Calculated properties

With PET-MAD-S 1.6 (machine-learned potential), we obtain for rhombohedral RbIF₆ (R3̄m, rhombohedral) an arithmetic mean of the Voigt and Reuss shear moduli of 10.32 GPa, an aggregate Young's modulus Y (VRH) of 25.88 GPa, a stiffness matrix element C11 of 40.12 GPa, a stiffness matrix element C12 of 13.57 GPa, a stiffness matrix element C13 of 4.55 GPa and a stiffness matrix element C33 of 34.28 GPa.

Calculations on monoclinic Hg₄SSe₂Te (C2/m, monoclinic) with HSE yield an average volume per atom of 24.3 Å³ per atom.

With MACE-MPA-0 (machine-learned potential), we obtain for Sn2Ge7Si (Cm) a heat of formation of 0.04 eV/atom.

With r²SCAN, we obtain for trigonal GeSi₂C₂Sn (P3m1, trigonal) (remark: doubtful) a direction-averaged ωp of 2.496 eV, an ωp (basal plane) of 2.768 eV and a Drude plasma frequency for light polarized along c of 1.837 eV.

With MACE-MPA-0 (machine-learned potential), we obtain for rhombohedral Al₂CO (R3̄m, rhombohedral) a stiffness matrix element C44 of 70.53 GPa, a Voigt-Reuss-Hill Poisson ratio ν_VRH of 0.303, a longitudinal sound velocity vl (polycrystalline) of 9.427 km/s, a transverse sound velocity vt of the polycrystalline aggregate of 5.014 km/s and a Debye temperature derived from elastic moduli of 765.9 K.

Calculations on rhombohedral Ga₅N₂As₃ (R3m, rhombohedral) (under 12 GPa pressure) with SOGGA yield an average volume per atom of 15.9 Å³ per atom.

With HSE, we obtain for rock salt ZrN (Fm3̄m, cubic) (biaxial ε∥ = -0.8%, (111) plane) a density of states N(E) averaged over approximately EF ± 0.2 eV of 0.278 states/eV per atom, an average band velocity magnitude at EF of 11.82 10⁵ m/s, an E(ε) − E(0) of 1.820 meV atom⁻¹ and an average in-plane stress (tensile positive) of -3.397 GPa.

With PET-OMat-S (machine-learned potential), we obtain for rhombohedral Mo₂GaC (R3m, rhombohedral) a stiffness matrix element C44 of 117.7 GPa, a Voigt-Reuss-Hill Poisson ratio ν_VRH of 0.283, a longitudinal sound velocity vl (polycrystalline) of 6.009 km/s, a transverse sound velocity vt of the polycrystalline aggregate of 3.304 km/s and a Debye temperature derived from elastic moduli of 461.9 K.

Calculations on trigonal Hf₄TiS₆Se₄ (P3m1, trigonal) with rVV10 yield an average volume per atom of 23.3 Å³ per atom.

With SevenNet-0 (machine-learned potential), we obtain for trigonal MgLaNi₂As₂ (P3̄m1, trigonal) an incompressibility of 101 GPa.

Calculations on monoclinic AgCuGa₂Te₃S (Cm, monoclinic) (biaxial ε∥ = -1.5%, (001) plane) with HISS yield a calculated band-gap energy of 1.03 eV.

Calculations on orthorhombic GaAl₂P₃ (Imm2, orthorhombic) (under 4 GPa pressure) with GGA-PBEsol yield a lowest optical phonon frequency at Γ (imaginary shown as negative) of 107.2 cm-1, a κl,avg (300 K) of 39.86 W m-1 K-1 and an average lattice thermal conductivity of the isotopically pure crystal at room temperature of 40.67 W m-1 K-1.